Calculated properties

monoclinic Mg3AlP3 (P2_1/c) by r2SCAN -> E_coh per atom 3.45 eV/atom
GaAs with 50% InAs, doped with 10^19.85 cm⁻³ Zn, grown at 500 °C with anion share 0.7 and 10^−1 bar of hydrogen, annealed at 400 °C by VASP (PBEsol with hybrid band edges) -> log10 of the free hole concentration p in cm⁻³ 19.38, acceptor ionization energy EA 0.0192 eV, log10 of the compensating charge concentration in cm⁻³ 19.26, μ − μ_sat 0.0536 eV
delafossite AgScO2 (R-3m) by r²SCAN+rVV10 -> electron DOS mass 0.79 mₑ, lightest principal electron mass 0.30 mₑ, largest principal value of the conduction-band effective mass tensor 1.35 mₑ, energy separation to the next conduction band at the CBM 2.17 eV, DOS effective mass md* for holes 3.89 mₑ, minimum eigenvalue of the hole effective-mass tensor 0.79 mₑ
Ge(111) surface with 2/3 ML CF3 and 1/3 ML As by our DFT code (r²SCAN) -> ionisation potential 5.89 eV, electron affinity (EA) 5.53 eV
orthorhombic Ba4BeZnP4 (I222) by r²SCAN+rVV10 -> mass density 4.54 g cm⁻³, energy relative to competing phases 8 meV per atom, E_coh per atom 3.95 eV/atom
InP, doped with 10^16.95 cm⁻³ Mg, grown at 850 °C with anion share 0.7 by VASP (PBEsol with hybrid band edges) -> log10 of the free hole concentration p in cm⁻³ 16.93, log10 of the compensating charge concentration in cm⁻³ 15.07, μ − μ_sat -0.506 eV
GdS (Fm-3m) by r2SCAN -> max. atomic moment 7.03 μ_B, magnetisation μ0M 0.00 T, modulus of the electron spin polarization P(EF) 0.0 %, energy by which FM order is favored over the best competing order -52 meV per magnetic atom
tetragonal Li2Ca2Ta3O10 (I4/mmm) by r2SCAN -> magnetic moment 0.00 μ_B/atom
tetragonal LaIrZnSn2 (P4/nmm) by r2SCAN -> atomic volume 22.8 Å3/atom
Ca/ZnSe(2 ML)/Si(110) by our DFT code (LDA) -> Schottky barrier height for electrons 0.799 eV, midgap state density (log10) 13.54 per eV and cm², work of separation 1.05 J m-2
La2Pt2H (Amm2), (001) surface by r²SCAN+rVV10 -> surface energy γ 1.00 J m-2
tetragonal ThPa9 (P4/nmm) by PBEsol -> formation enthalpy 0.04 eV/atom
CsMgPt5Bi2 (P4/mmm) by r²SCAN+rVV10 -> formation enthalpy -0.33 eV/atom
tetragonal La2SbO2 (101) surface (I4/mmm) by r²SCAN+rVV10 -> surface energy γ 0.87 J m-2
rhombohedral BaTiO3 by r2SCAN -> energy gain upon hole self-trapping 0.29 eV, energy of the self-trapped hole level above the valence band maximum 1.11 eV
BN: monolayer hexagonal BN with 1 O added, and 2 B and 1 N removed, structure 2af4b7 by our DFT code (PBEsol) -> energy relative to the starting structure -0.77 eV